Simulation summary

- trigonal Sc6S (P-31m): MS2 (remark: doubtful: it includes the strain energy of another functional's geometry) ΔEf -0.50 eV per atom
- BSb (P42/mnm), +2.4% shear strain between [110] and [001]: HSE06 average nearest-neighbor distance 2.239 angstrom, smallest first-neighbour distance of antimony 2.234 angstrom, longest Sb–X distance (X = first-shell neighbor) 2.293 angstrom
- tetragonal YCrPd6 (P4/mmm): HSE06 (remark: not the ground state) density of states within about 0.2 eV of the Fermi energy 0.506 states/eV per atom, spin polarization near EF 18.81 %, largest single-site spin moment (m_max) 3.565 μ_B
- tetragonal Mn2CoPt (P4/mmm): PBEsol cell volume per atom 13.0 Å3/atom